Q: What does r²SCAN+rVV10 give for antipolar o-Hf0.5Zr0.5O2 (Pbca) with Sn substituted at 12.5% of the cation sites (stress-free, one quasi-random Hf14Zr14Sn4O64 cell)?
A: The volume per cation site is 33.18 Å³.

Q: What does r²SCAN+rVV10 give for Si-substituted Pca2₁ Hf0.5Zr0.5O2, 6.25% of cation sites ((111) film at -2% biaxial strain, one quasi-random Hf15Zr15Si2O64 cell, uniform polarization reversal with the polar and spacer layers swapping roles)?
A: The volume per cation site (at the transition state) is 33.10 Å³ and the computed band gap (at the transition state) is 4.73 eV.

Task: estimate the r²SCAN+rVV10 result for boron-doped wurtzite GaN (4.17% of cation sites) ((0001) film at -3% biaxial strain, one quasi-random Ga46B2N48 cell).
Answer: volume per cation site 21.07 Å³, c/a ratio 1.705, mean internal parameter u 0.3689 and mean in-plane stress (positive if tensile) -15.5 GPa

Q: What does r²SCAN+rVV10 give for polar orthorhombic (Pca21) ZrO2 with Ga on 3.12% of the cation sites and Ta on 3.12% of the cation sites (stress-free, one quasi-random Zr30GaTaO64 cell, uniform polarization reversal with oxygen crossing the cation planes, through Pbcm)?
A: The volume per cation site (at the transition state) is 32.83 Å³ and the computed band gap (at the transition state) is 4.22 eV.

Task: estimate the r²SCAN+rVV10 result for Ga-doped antipolar orthorhombic Pbca Hf0.5Zr0.5O2 with 6.25% Ga on the cation sites and 1.56% charge-compensating O vacancies on the O sites (clamped to the polar phase's (001) plane at -2% biaxial strain, in its own lowest orientation, one quasi-random Hf15Zr15Ga2O63 cell).
Answer: volume per cation site 33.09 Å³ and mean in-plane stress (positive if tensile) 0.2 GPa

Q: What does r²SCAN+rVV10 give for polar orthorhombic (Pca21) Hf0.5Zr0.5O2 (clamped to the polar phase's (001) plane at -3% biaxial strain, in its own lowest orientation, one quasi-random Hf16Zr16O64 cell)?
A: The volume per cation site is 33.02 Å³ and the mean in-plane stress (positive if tensile) is -4.9 GPa.

Task: estimate the r²SCAN+rVV10 result for wurtzite AlN alloyed with Zn and Si at 8.33% and 8.33% of the cation sites, respectively ((0001) film at +2% biaxial strain, one quasi-random Al40Zn4Si4N48 cell).
Answer: volume per cation site 21.35 Å³, c/a ratio 1.558, mean internal parameter u 0.3861 and mean in-plane stress (positive if tensile) 8.7 GPa

Q: What does r²SCAN+rVV10 give for monoclinic (P21/c) ZrO2 with Y on 6.25% of the cation sites and compensating vacancies on 1.56% of the O sites (clamped to the polar phase's (111) plane at +3% biaxial strain, in its own lowest orientation, one quasi-random Zr30Y2O63 cell)?
A: The volume per cation site is 34.79 Å³ and the mean in-plane stress (positive if tensile) is 0.3 GPa.

Task: estimate the r²SCAN+rVV10 result for Fe-doped antipolar orthorhombic Pbca Hf0.5Zr0.5O2 with 12.5% Fe on the cation sites and 3.12% charge-compensating O vacancies on the O sites (stress-free, one quasi-random Hf14Zr14Fe4O62 cell).
Answer: volume per cation site 32.80 Å³ and net spin moment of the cell (from a start with parallel spins) 20 μB

Q: What does r²SCAN+rVV10 give for wurtzite GaN alloyed with Ca and Ta at 16.7% and 8.33% of the cation sites, respectively (stress-free, one quasi-random Ga36Ca8Ta4N48 cell)?
A: The volume per cation site is 24.90 Å³, the c/a ratio is 1.599 and the mean internal parameter u is 0.3813.

Q: What does r²SCAN+rVV10 give for rock-salt Al0.67Sc0.33N doped with 8.33 at.% B (cation basis) (stress-free, one quasi-random Al28Sc16B4N48 cell)?
A: The volume per cation site is 18.92 Å³.

Q: What does r²SCAN+rVV10 give for Si-doped tetragonal HfO2 (P42/nmc, 12.5% cation substitution) with dopants sequentially filling adjacent cation planes perpendicular to the a axis of the polar phase (stress-free, Hf28Si4O64 cell) (remark: the tetragonal cell is distorted, and is tetragonal only on average)?
A: The volume per cation site is 32.73 Å³.

Task: estimate the r²SCAN+rVV10 result for chromium-doped wurtzite AlN (25% of cation sites) (stress-free, one quasi-random Al36Cr12N48 cell, lowest unconstrained path found for polarization reversal in 48 formula units) (remark: an electronic state is unsure).
Answer: volume per cation site (at the transition state) 21.47 Å³ and c/a ratio (at the transition state) 1.531

Task: estimate the r²SCAN+rVV10 result for Ba-doped antipolar orthorhombic Pbca HfO2 with 3.12% Ba on the cation sites and 1.56% charge-compensating O vacancies on the O sites (clamped to the polar phase's (111) plane at 0% biaxial strain, in its own lowest orientation, one quasi-random Hf31BaO63 cell).
Answer: volume per cation site 33.40 Å³ and mean in-plane stress (positive if tensile) 1.2 GPa

Q: What does r²SCAN+rVV10 give for scandium-doped wurtzite AlN (33.3% of cation sites) ((0001) film at -1% biaxial strain, one quasi-random Al32Sc16N48 cell, uniform polarization reversal through the layered hexagonal structure)?
A: The volume per cation site (at the transition state) is 20.45 Å³, the c/a ratio (at the transition state) is 1.403 and the computed band gap (at the transition state) is 1.73 eV.

Task: estimate the r²SCAN+rVV10 result for Y-doped zinc-blende AlN (25% of cations replaced) (stress-free, one quasi-random Al36Y12N48 cell).
Answer: volume per cation site 24.02 Å³